DFT results

Q: What does LC-ωPBE-D3(BJ)/SMD//B3LYP-D4 give for the aqueous cleavage of the Si-O bond of Si(OH)3-OSiH3 (a cluster model of SiO2) by HF (6 further explicit waters, etchant at 1 mol/L, associative path) (remark: this method missed its lab check; the change with temperature is unreliable)?
A: The log10 of the Eyring rate constant per bond (s⁻¹) at 80 °C and 1 M etchant is 1.7.